formula & symmetry & system & method & volume [Å³ per atom] \\
\hline
Y3Ag2Al7 & R-3m & - & vdW-DF2 & 20.4 \\
SrScAg$_{2}$Ga$_{2}$ & #164 & uniaxial strain ε = +2.25% along [0001] & SevenNet-0 (machine-learned potential) & 23.3 \\
Cs$_{2}$GeClBr$_{3}$ & #71 & -3% (001) biaxial strain & SCAN+rVV10 & 34.7 \\
tin oxalate & #15 & -0.5% (001) biaxial strain & r2SCAN+rVV10 & 13.1 \\